HISS run on UBi2O6 [P-3m1], (10-11) surface, 9.5 Å film finished: calculated minimum vertical band gap = 3.734 eV